{"compound": "cubic Rh3V", "space_group": "Pm-3m", "method": "LDA (VWN)", "electronic density of states near the Fermi level (within about 0.4 eV) [states/eV per atom]": 0.770}
{"compound": "triclinic Al3CaGe", "space_group": "P1", "system": "neutral Al monovacancy (site 2 of 3), 25-atom cell", "method": "GGA-PBEsol", "electronic density of states near the Fermi level (within about 0.4 eV) [states/eV per atom]": 0.417}
{"compound": "Sr2MgZn4Si3", "space_group": "P-4m2", "system": "neutral N interstitial, 30-atom cell", "method": "HSE", "electronic density of states near the Fermi level (within about 0.4 eV) [states/eV per atom]": 0.204}
{"compound": "tetragonal Sn4PtIr", "space_group": "P4/mmm", "system": "substitutional Cu impurity at the Ir site, 1 in 4", "method": "LDA", "remark": "doubtful", "electronic density of states near the Fermi level (within about 0.4 eV) [states/eV per atom]": 0.338}
{"compound": "orthorhombic RhNb", "space_group": "Pmma", "method": "r2SCAN+SOC", "electronic density of states near the Fermi level (within about 0.4 eV) [states/eV per atom]": 0.854}
{"compound": "Co5Al4Ge", "space_group": "P4/mmm", "method": "N12", "electronic density of states near the Fermi level (within about 0.4 eV) [states/eV per atom]": 0.534, "spin polarization ratio near the Fermi energy [%]": 10.42, "max. atomic spin moment m_s [μ_B]": 0.534}
{"compound": "Zr5Pb3O", "space_group": "P63/mcm", "system": "neutral Pb vacancy, 36-atom cell", "method": "LAK", "electronic density of states near the Fermi level (within about 0.4 eV) [states/eV per atom]": 0.562}
{"compound": "C15 Mo2Hf", "system": "neutral H interstitial, 24-atom cell", "method": "HSE", "electronic density of states near the Fermi level (within about 0.4 eV) [states/eV per atom]": 0.386}
{"compound": "orthorhombic Pb2Pd3Te2", "space_group": "Pmmn", "system": "neutral Pd monovacancy (9-fold site), 28-atom cell", "method": "GGA-PBEsol", "electronic density of states near the Fermi level (within about 0.4 eV) [states/eV per atom]": 0.360}
{"compound": "rhombohedral ZrHfGe2", "space_group": "R-3m", "system": "neutral Zr on the Hf site, 28-atom cell", "method": "LDA", "electronic density of states near the Fermi level (within about 0.4 eV) [states/eV per atom]": 0.281}
{"compound": "BaSrMg4", "space_group": "F-43m", "system": "neutral Sr vacancy, 24-atom cell", "method": "vdW-DF-cx", "electronic density of states near the Fermi level (within about 0.4 eV) [states/eV per atom]": 0.848}
{"compound": "tetragonal TiZr3HfN5", "space_group": "I4mm", "system": "substitutional S impurity at the N site (next to 4 Hf and 2 Zr), 1 in 25", "method": "HSE", "electronic density of states near the Fermi level (within about 0.4 eV) [states/eV per atom]": 0.277}
{"compound": "Co6HfTi2Si6", "space_group": "Fmmm", "method": "LDA", "electronic density of states near the Fermi level (within about 0.4 eV) [states/eV per atom]": 0.632}
{"compound": "SrCa2Zn2Ga2", "space_group": "R-3m", "system": "neutral Ga interstitial, 28-atom cell", "method": "HSE", "electronic density of states near the Fermi level (within about 0.4 eV) [states/eV per atom]": 0.292}
{"compound": "Ca2Au3InGa4", "space_group": "P-4m2", "system": "neutral Ca-on-Au antisite (5-fold site), 30-atom cell", "method": "r²SCAN", "electronic density of states near the Fermi level (within about 0.4 eV) [states/eV per atom]": 0.377}
{"compound": "cubic Sn2Ir", "space_group": "Fm-3m", "system": "substitutional Co impurity at the Sn site, 1 in 16", "method": "GGA-PBEsol", "electronic density of states near the Fermi level (within about 0.4 eV) [states/eV per atom]": 0.527, "spin polarization ratio near the Fermi energy [%]": -7.59, "net magnetic moment of the simulation cell (spin only) [μ_B]": 1.749, "max. atomic spin moment m_s [μ_B]": 1.681}